First-principles data

1. amorphous InGaZnO4 generated with a cooling rate of 3 K/ps, O atom (bonded to 1 Ga and 2 Zn; to 1 Ga and 3 Zn without the defect; 2.98 Å from the defect) at interstitial H (charge -1; as H on metal; nearest metals Ga at 1.6 Å, In at 2.1 Å, Zn at 2.6 Å, Zn at 3.2 Å and Zn at 3.3 Å): HSE06 on r²SCAN geometries (remark: such values missed their lab check; a learned potential made the glass; usually not the lowest form at this charge; includes a lasting rearrangement of the glass) C_Q (e²qQ/h) of ¹⁷O 3.29 MHz
2. amorphous In-Ga oxide (In:Ga = 1:5), O atom (bonded to 4 Ga at 1.88 to 2.30 Å), defect-free, quenched sample 1: HSE06 on r²SCAN geometries (remark: such values missed their lab check; a learned potential made the glass) C_Q (e²qQ/h) of ¹⁷O -4.19 MHz
3. amorphous In-Ga-Zn oxide (In:Ga:Zn = 1:3:6), O atom (bonded to 1 In, 1 Ga and 2 Zn; 3.47 Å from the defect) at an O vacancy holding one H (charge +1; as H on metal; the missing O was bonded to 2 In, 1 Ga and 1 Zn; nearest metals In at 1.8 Å, Zn at 2.2 Å, Ga at 2.2 Å, In at 2.5 Å and Zn at 3.4 Å): DFT-r2SCAN (remark: such values missed their lab check; a learned potential made the glass; includes a lasting rearrangement of the glass) C_Q (e²qQ/h) of ¹⁷O -2.61 MHz, quadrupolar asymmetry parameter ηQ 0.61
4. amorphous In-Ga-Zn oxide (In:Ga:Zn = 1:4:1), O atom (bonded to 2 In and 2 Ga; 4.00 Å from the defect) at interstitial H (charge -1; as a hydroxyl; nearest metals Ga at 2.4 Å, Ga at 2.4 Å, Ga at 2.4 Å, Ga at 2.5 Å and Ga at 2.8 Å): DFT-r2SCAN (remark: such values missed their lab check; a learned potential made the glass; it may ionize in a larger cell; metals trap two of the electrons, and in HSE06 such forms are almost never as stable as charge +1) C_Q (e²qQ/h) of ¹⁷O -2.83 MHz, quadrupolar asymmetry parameter ηQ 0.41
5. amorphous oxide of Ga and Zn in the atomic ratio 1:5, O atom (bonded to 4 Zn at 1.95 to 2.04 Å), quenched, defect-free, sample ID 1: r²SCAN with semicore states (remark: such values missed their lab check; a learned potential made the glass) C_Q (e²qQ/h) of ¹⁷O 1.87 MHz
6. amorphous Ga2O3, O atom (bonded to 3 Ga; 3.01 Å from the defect) at interstitial H (charge -1; as a hydroxyl; nearest metals Ga at 2.0 Å, Ga at 2.5 Å, Ga at 2.5 Å, Ga at 3.1 Å and Ga at 3.7 Å): LAK on r²SCAN geometries (remark: such values missed their lab check; a learned potential made the glass; metals trap two of the electrons, and in HSE06 such forms are almost never as stable as charge +1; the sign means little, as η is near 1) C_Q (e²qQ/h) of ¹⁷O 4.55 MHz
7. amorphous oxide of In and Zn in the atomic ratio 1:3, O atom (bonded to 2 In and 2 Zn; 3.90 Å from the defect) (the lower in coupling of 2 such) at an O vacancy holding one H (charge -1; as H on metal; the missing O was bonded to 1 In and 3 Zn; nearest metals In at 1.4 Å, Zn at 1.8 Å, Zn at 2.1 Å, Zn at 2.7 Å and Zn at 3.3 Å): LAK on r²SCAN geometries (remark: such values missed their lab check; a learned potential made the glass; it may ionize in a larger cell; metals trap two of the electrons, and in HSE06 such forms are almost never as stable as charge +1; the sign means little, as η is near 1) C_Q (e²qQ/h) of ¹⁷O -2.40 MHz
8. amorphous oxide of In and Zn in the atomic ratio 5:1, O atom (bonded to 4 In; 2.84 Å from the defect) at interstitial H (charge +1; as a hydroxyl; nearest metals In at 2.6 Å, In at 2.7 Å, In at 2.7 Å, In at 2.8 Å and In at 3.0 Å): HSE06 on r²SCAN geometries (remark: such values missed their lab check; a learned potential made the glass) C_Q (e²qQ/h) of ¹⁷O -2.26 MHz